First-principles data

We ran transition-state theory on r2SCAN+rVV10 on bis(ethylcyclopentadienyl)ruthenium adsorbed on a full inhibitor layer of diethyl sulfide (bound by Et2S → C2H5S* + C2H5*; 2.5 per nm²), less one molecule per cell, on pristine Ru(0001) (1.57 nm² surface unit cell) (remark: not checked against measurements; the inhibitors move aside, over an unknown barrier; with estimated vibrations) and found that its molecular desorption activation energy from the local Arrhenius slope at 250 °C is 1.27 eV, its base-10 logarithm of the Arrhenius A factor for non-dissociative desorption in s⁻¹ at 250 °C is 18.5, its log10 of the rate coefficient for molecular desorption in s⁻¹ at 150 °C is 3.4, its log10 of the rate coefficient for molecular desorption in s⁻¹ at 250 °C is 6.3 and its log10 of the rate coefficient for molecular desorption in s⁻¹ at 350 °C is 8.2. When e + LuF → Lu+ + F- + e (ion-pair production, gas phase) is calculated with ωB97M-V//ωB97X-D3(BJ) (remark: not checked against measurements), the reaction threshold energy from thermochemistry at 0 K is 9.27 eV. We ran r2SCAN+rVV10 on the reaction O-H* + Ti(NMe2)4 → O-Ti(NMe2)3* + HNMe2 (Ti(NMe2)4 = tetrakis(dimethylamido)titanium) at a full inhibitor layer of bis(dimethylamino)dimethylsilane (bound by SiMe2(NMe2)2 + H* → SiC4H12N* + C2H7N; 2.1 per nm²), less one molecule per cell, on amorphous SiO2 with 4.1 OH per nm² (1.45 nm² cell) (remark: one patch of a glass that a learned potential made; the reference layer relaxed to a lower form; the slab has a lower form) and found that its q_Bader of the reacting O atom at the transition state is -1.54 e, its q_Bader of the reacting H atom at the transition state is 0.58 e, its q_Bader of the reacting Ti atom at the transition state is 2.05 e and its q_Bader of the reacting N atom at the transition state is -1.22 e. When an O atom (bonded to 1 In and 2 Ga at 1.85 to 2.22 Å) in amorphous In-Ga-Zn oxide (In:Ga:Zn = 1:4:1) (defect-free, quenched sample 1) is calculated with LAK on r2SCAN geometries (remark: such values missed their lab check; a learned potential made the glass), the NQCC C_Q for ¹⁷O is 4.40 MHz. When trisilylamine adsorbed on Ge(100)-(2×1), with one H on each dimer atom (non-dissociative adsorption, θ = 0.78 nm⁻²) is calculated with HSE06-D3//r2SCAN+rVV10 (remark: not checked against measurements), the adsorption energy, negative when adsorption is favourable is -0.65 eV. We ran PBE0-D3(BJ)//ωB97X-D3(BJ) on the electron-induced cleavage of a free W(CO)₅(OH₂) molecule into neutral W(CO)₅, the H₂O⁺ fragment ion and 2 outgoing electrons (remark: not checked against measurements) and found that its reaction threshold energy from thermochemistry at 0 K is 13.29 eV. We ran ωB97M-V/SMD//B3LYP-D4 on SiH₂(GeH₃)–GeH₃ in aqueous solution (pre-attack state, target bond denoted by the dash) and found that its Wiberg index of the scissile Si–Ge bond to the leaving group is 1, its intrinsic atomic orbital (IAO) charge on the Si center is 0.28 e, its IAO-derived partial atomic charge on the Ge being displaced is 0.23 e, its HOMO level is -9.557 eV and its lowest unoccupied molecular orbital (LUMO) energy (state may be diffuse) is 1.316 eV. We ran r2SCAN+rVV10 on a rearranged form of hydroxylated hexagonal La2O3(0001), with OH, after replacing 5.0 OH per nm² by Cl (1.20 nm² cell) (remark: a rebuilt layer, which a real surface needn't reach) and found that its broken backbonds per supercell is 2.